Computed values

## clean Ru(0001) surface, reaction Ti(NMe2)4 → Ti(NMe2)3* + NMe2* (Ti(NMe2)4 = tetrakis(dimethylamido)titanium) at a full inhibitor layer of acetic acid (bound by AcOH → C2H3O2* + ½ H2; 7.6 per nm²), 1.57 nm² supercell
optB88-vdW//r2SCAN+rVV10 results
remark: not checked against measurements; from a constrained structure, not a true saddle; its electronic state is in doubt; the inhibitors move aside, over an unknown barrier
apparent activation energy relative to the separated reactants: 5.80 eV
activation energy E_a referenced to the adsorbed state: 6.55 eV
shift of the transition-state energy by the inhibitor, inhibited less uninhibited surface, each at its best site: 8.08 eV

## clean TiN (100) facet, reaction RuCp2 → C10H9Ru* + H* (by C-H scission, with the H going to the surface's N; RuCp2 = bis(cyclopentadienyl)ruthenium) at a full inhibitor layer of butylphosphonic acid (bound by BuPO3H2 → PC4H10O3* + ½ H2; 5.6 per nm²), less one molecule per cell,, 1.78 nm² supercell
r2SCAN+rVV10 results
remark: not checked against measurements; a structure isn't fully relaxed; from a constrained structure, not a true saddle
apparent activation energy relative to the separated reactants: 4.35 eV
activation energy E_a referenced to the adsorbed state: 4.96 eV
shift of the transition-state energy by the inhibitor, inhibited less uninhibited surface, each at its best site: 4.11 eV

## amorphous Si₃N₄ surface with 4.3 NH₂ nm⁻² and 4.3 NH nm⁻², reaction [C6H4N3]* + Ru(EtCp)2 → EtCp* + [C6H4N3]Ru(EtCp) (Ru(EtCp)2 = bis(ethylcyclopentadienyl)ruthenium) at a full inhibitor layer of benzotriazole (bound by benzotriazole + NH2* → C6H4N3* + NH3; 3.4 per nm²), less one molecule per cell,, 1.16 nm² supercell
rev-vdW-DF2//r2SCAN+rVV10 results
remark: not checked against measurements; from a constrained structure, not a true saddle; its edge-sharing tetrahedra may be unusually reactive; one patch of a glass that a learned potential made; the slab has a lower form
apparent activation energy relative to the separated reactants: 4.42 eV
activation energy E_a referenced to the adsorbed state: 5.36 eV

## amorphous phase of HfSiO₄, reaction Hf-O + H2 → Hf-H + H-O of one molecule with one Hf-O bond, one 1.94 Å bond screened for low saddle-point and product energies, nearest neighbours 7 O for the attacked Hf and 2 Hf for the leaving O, whose bond angle is 122°
r2SCAN on r2SCAN+rVV10 geometries results
remark: barely checked against measurements; a learned potential made the glass; other bonds change too; probably about 0.2 eV too low, to judge by coupled cluster on molecules; the search is unsure in glasses with a metal; the attacked bond doesn't fully break
energy of the transition state with respect to the separated reactants (free molecule and glass): 1.11 eV
activation energy relative to the molecule's lowest-energy state next to the bond: 0.64 eV